DFT results

FrK4F5 (C2/m) by DFT-r2SCAN => mean electron effective mass 0.48 electron masses
KHgAsCl6 (P312, trigonal) by r2SCAN+rVV10 => mean electron effective mass 1.00 electron masses